Q: What does r²SCAN+rVV10 give for the reaction Mo(MeCp)(CO)2(NO) → C8H6MoNO3* + H* (by C-H scission; Mo(MeCp)(CO)2(NO) = dicarbonyl(methylcyclopentadienyl)(nitrosyl)molybdenum) on bare Cu(111) slab (0.88 nm² surface unit cell)?
A: The Bader partial charge on the reacting Cu atom in the transition-state structure is 0.18 e, the Bader partial charge on the reacting C atom in the transition-state structure is -0.33 e and the Bader partial charge on the reacting H atom in the transition-state structure is -0.10 e.